Simulation summary

crystal	symmetry	system	functional	result
Pt2Cd	I41/amd	(114) surface	RPBE	surface energy 0.99 J/m²
Ge5Se6	C2/m	-	r²SCAN+rVV10	elongation of the equilibrium shape 1.01; flatness of the equilibrium shape 1.05; share of the equilibrium shape on its main form of face 15 %; mean surface energy of the equilibrium shape 0.319 J/m²; formation energy of a 5 nm particle -0.114 eV per atom; sphericity of the equilibrium shape 0.95